formula & case & functional & remark & result \\
\hline
non-crystalline In-Zn oxide of metal composition In:Zn = 1:2 & Zn atom (neighbours O at 1.94, 1.98, 2.00 and 2.05 Å; H at 1.77 Å; nearest metal Zn at 2.71 Å; 1.77 Å from the defect) at interstitial H (charge 0; as H on metal; nearest metals Zn at 1.8 Å, Zn at 1.8 Å, Zn at 1.9 Å, Zn at 2.8 Å and In at 3.2 Å) & r2SCAN meta-GGA & a learned potential made the glass; this form is never the stable one in HSE06 & net s spin on the atom (in its PAW sphere) -0.006 electrons; net p spin on the atom (in its PAW sphere) -0.003 electrons; net d spin on the atom (in its PAW sphere) 0.067 electrons \\
melt-quenched amorphous InGaZnO4 (quench rate 270 K/ps) & Zn atom (neighbours O at 1.98, 2.01, 2.07, 2.23 and 2.28 Å; nearest metal Zn at 2.82 Å; 2.43 Å from the defect) at interstitial H (charge 0; as H on metal; nearest metals Zn at 1.8 Å, Ga at 2.3 Å, Zn at 2.4 Å, Ga at 2.5 Å and Ga at 3.3 Å) & HSE06 on r²SCAN geometries & a learned potential made the glass; the structure isn't a minimum in HSE06; this form is never the stable one in HSE06 & net s spin on the atom (in its PAW sphere) -0.002 electrons; net p spin on the atom (in its PAW sphere) -0.002 electrons; net d spin on the atom (in its PAW sphere) 0.001 electrons \\
a-InGaZnO (In:Ga:Zn = 3:2:1) & In atom (neighbours O at 2.08, 2.09, 2.14, 2.15 and 2.46 Å; H at 2.02 Å; nearest metal In at 3.16 Å; 2.02 Å from the defect) at an O vacancy holding one H (charge 0; as H on metal; the missing O was bonded to 3 In; nearest metals In at 2.0 Å, In at 2.3 Å, In at 2.5 Å, In at 3.0 Å and In at 3.5 Å) & r2SCAN meta-GGA & a learned potential made the glass; it may ionize in a larger cell; this form is never the stable one in HSE06 & net s spin on the atom (in its PAW sphere) 0.008 electrons; net p spin on the atom (in its PAW sphere) 0.015 electrons; net d spin on the atom (in its PAW sphere) 0.005 electrons \\
non-crystalline Ga-Zn oxide of metal composition Ga:Zn = 2:1 & O atom (neighbours Ga at 1.88 Å (which has 4 O), Ga at 1.91 Å (4 O), Ga at 1.93 Å (3 O); 2.57 Å from the defect) at an O vacancy (charge +1; the missing O was bonded to 2 Ga and 1 Zn; nearest metals Zn at 1.9 Å, Ga at 1.9 Å, Ga at 2.5 Å, Ga at 3.1 Å and Ga at 3.2 Å) & LAK on r²SCAN geometries & a learned potential made the glass; this form is never the stable one in HSE06 & net s spin on the atom (in its PAW sphere) 0.013 electrons; net p spin on the atom (in its PAW sphere) 0.069 electrons \\
non-crystalline In-Ga oxide of metal composition In:Ga = 3:1 & In atom (neighbours O at 2.09, 2.10, 2.13, 2.21 and 2.21 Å; nearest metal In at 3.24 Å; 2.32 Å from the defect) at an O vacancy (charge +1; the missing O was bonded to 3 In and 1 Ga; nearest metals Ga at 1.8 Å, In at 2.3 Å, In at 2.4 Å, In at 3.2 Å and In at 3.7 Å) & r2SCAN meta-GGA & a learned potential made the glass; it may ionize in a larger cell; this form is never the stable one in HSE06 & net s spin on the atom (in its PAW sphere) 0.005 electrons; net p spin on the atom (in its PAW sphere) 0.005 electrons; net d spin on the atom (in its PAW sphere) 0.003 electrons \\
a-InGaZnO (In:Ga:Zn = 3:1:1) & In atom (neighbours O at 2.08, 2.10, 2.11, 2.16, 2.29 and 2.58 Å; nearest metal Zn at 2.92 Å; 4.84 Å from the defect) at an O vacancy (charge +1; the missing O was bonded to 3 In; nearest metals In at 1.9 Å, In at 2.1 Å, In at 2.7 Å, Zn at 3.2 Å and In at 3.6 Å) & r2SCAN meta-GGA & a learned potential made the glass; this form is never the stable one in HSE06 & net s spin on the atom (in its PAW sphere) 0.001 electrons; net p spin on the atom (in its PAW sphere) 0.001 electrons; net d spin on the atom (in its PAW sphere) 0.001 electrons \\
amorphous In-Ga-Zn oxide (In:Ga:Zn = 1:3:6) & H atom (neighbours Zn at 1.59 Å (which has 3 O), Zn at 1.73 Å (4 O), Ga at 2.13 Å (3 O); nearest O at 2.43 and 2.59 Å) at an O vacancy holding one H (charge 0; as H on metal; the missing O was bonded to 1 Ga and 2 Zn; nearest metals Ga at 1.7 Å, Zn at 1.8 Å, Zn at 2.2 Å, Zn at 2.6 Å and Ga at 3.2 Å) & HSE06 on r²SCAN geometries & a learned potential made the glass; this form is never the stable one in HSE06 & net s spin on the atom (in its PAW sphere) 0.052 electrons \\
amorphous In-Ga-Zn oxide (In:Ga:Zn = 1:4:1) & Ga atom (neighbours O at 1.83, 1.85, 1.88 and 1.89 Å; nearest metal Ga at 3.02 Å; 4.37 Å from the defect) at an O vacancy holding one H (charge 0; as H on metal; the missing O was bonded to 2 Ga and 1 Zn; nearest metals Ga at 1.8 Å, Ga at 2.0 Å, Zn at 2.1 Å, Ga at 2.9 Å and Ga at 3.6 Å) & LAK on r²SCAN geometries & a learned potential made the glass; it may ionize in a larger cell; this form is never the stable one in HSE06 & net s spin on the atom (in its PAW sphere) 0.011 electrons; net p spin on the atom (in its PAW sphere) 0.006 electrons; net d spin on the atom (in its PAW sphere) 0.001 electrons \\
a-InGaZnO (In:Ga:Zn = 4:1:1) & In atom (neighbours O at 2.07, 2.12, 2.13, 2.13 and 2.32 Å; nearest metal Zn at 3.10 Å; 4.06 Å from the defect) at an O vacancy (charge +1; the missing O was bonded to 2 In and 1 Ga; nearest metals In at 1.9 Å, In at 2.0 Å, Ga at 2.8 Å, In at 3.2 Å and In at 4.0 Å) & HSE06 on r²SCAN geometries & a learned potential made the glass; it may ionize in a larger cell; this form is never the stable one in HSE06 & net s spin on the atom (in its PAW sphere) 0.004 electrons; net p spin on the atom (in its PAW sphere) 0.002 electrons; net d spin on the atom (in its PAW sphere) 0.001 electrons \\
amorphous In-Ga-Zn oxide (In:Ga:Zn = 1:1:4) & Ga atom (neighbours O at 1.85, 1.86 and 1.88 Å; nearest metal Zn at 2.87 Å; 1.78 Å from the defect) with the most spin in its sphere at an O vacancy (charge +1; the missing O was bonded to 1 In, 1 Ga and 2 Zn; nearest metals Ga at 1.8 Å, Zn at 2.0 Å, In at 2.5 Å, Zn at 2.6 Å and Ga at 3.2 Å) & r2SCAN meta-GGA & a learned potential made the glass; this form is never the stable one in HSE06 & net s spin on the atom (in its PAW sphere) 0.077 electrons; net p spin on the atom (in its PAW sphere) 0.093 electrons; net d spin on the atom (in its PAW sphere) 0.008 electrons \\
non-crystalline In-Ga oxide of metal composition In:Ga = 1:5 & O atom (neighbours Ga at 1.89 Å (which has 3 O), Ga at 1.93 Å (5 O), Ga at 1.94 Å (4 O); 2.62 Å from the defect) at an O vacancy holding one H (charge 0; as H on metal; the missing O was bonded to 3 Ga; nearest metals Ga at 1.8 Å, Ga at 1.9 Å, Ga at 2.2 Å, Ga at 3.3 Å and In at 3.9 Å) & LAK on r²SCAN geometries & a learned potential made the glass; the structure isn't a minimum in HSE06; this form is never the stable one in HSE06 & net s spin on the atom (in its PAW sphere) 0.010 electrons; net p spin on the atom (in its PAW sphere) 0.050 electrons \\
amorphous In-Ga oxide (In:Ga = 1:1) & Ga atom (neighbours O at 1.84, 1.86, 1.91 and 1.93 Å; nearest metal Ga at 3.23 Å; 4.41 Å from the defect) at an O vacancy (charge +1; the missing O was bonded to 3 In and 1 Ga; nearest metals Ga at 1.8 Å, In at 2.3 Å, In at 2.6 Å, In at 2.7 Å and Ga at 3.6 Å) & LAK on r²SCAN geometries & a learned potential made the glass; this form is never the stable one in HSE06 & net s spin on the atom (in its PAW sphere) 0.005 electrons; net p spin on the atom (in its PAW sphere) 0.005 electrons; net d spin on the atom (in its PAW sphere) 0.002 electrons \\
a-InGaZnO (In:Ga:Zn = 1:3:2) & Ga atom (neighbours O at 1.84, 1.84 and 1.90 Å; H at 1.55 Å; nearest metal Ga at 2.81 Å; 1.55 Å from the defect) at an O vacancy holding one H (charge 0; as H on metal; the missing O was bonded to 3 Ga; nearest metals Ga at 1.7 Å, Ga at 2.0 Å, Ga at 2.1 Å, Ga at 3.4 Å and Ga at 3.6 Å) & LAK on r²SCAN geometries & a learned potential made the glass; this form is never the stable one in HSE06 & net s spin on the atom (in its PAW sphere) 0.019 electrons; net p spin on the atom (in its PAW sphere) 0.025 electrons; net d spin on the atom (in its PAW sphere) 0.002 electrons \\
non-crystalline Ga-Zn oxide of metal composition Ga:Zn = 5:1 & H atom (neighbours Zn at 1.83 Å (which has 4 O); nearest O at 2.27 and 2.40 Å) with the most spin in its sphere at interstitial H (charge 0; as H on metal; nearest metals Zn at 1.8 Å, Zn at 2.3 Å, Ga at 2.5 Å, Ga at 2.9 Å and Ga at 3.1 Å) & LAK on r²SCAN geometries & a learned potential made the glass; this form is never the stable one in HSE06 & net s spin on the atom (in its PAW sphere) 0.307 electrons \\
amorphous In-Ga-Zn oxide (In:Ga:Zn = 1:1:2) & O atom (neighbours Ga at 1.85 Å (which has 4 O), Zn at 1.89 Å (4 O), In at 2.10 Å (4 O); 3.13 Å from the defect) at an O vacancy (charge +1; the missing O was bonded to 1 In, 1 Ga and 1 Zn; nearest metals Ga at 1.6 Å, In at 2.0 Å, Zn at 2.4 Å, Zn at 3.2 Å and Zn at 3.3 Å) & HSE06 on r²SCAN geometries & a learned potential made the glass; this form is never the stable one in HSE06 & net s spin on the atom (in its PAW sphere) 0.005 electrons; net p spin on the atom (in its PAW sphere) 0.044 electrons \\
a-InGaZnO (In:Ga:Zn = 1:2:1) & In atom (neighbours O at 2.10, 2.10, 2.11, 2.13 and 2.20 Å; nearest metal Ga at 2.98 Å; 5.59 Å from the defect) at an O vacancy holding one H (charge 0; as H on metal; the missing O was bonded to 1 In, 1 Ga and 1 Zn; nearest metals Ga at 1.8 Å, In at 2.1 Å, Zn at 2.5 Å, Ga at 2.9 Å and Zn at 3.1 Å) & LAK on r²SCAN geometries & a learned potential made the glass; it may ionize in a larger cell; this form is never the stable one in HSE06 & net s spin on the atom (in its PAW sphere) 0.006 electrons; net p spin on the atom (in its PAW sphere) 0.004 electrons; net d spin on the atom (in its PAW sphere) 0.001 electrons \\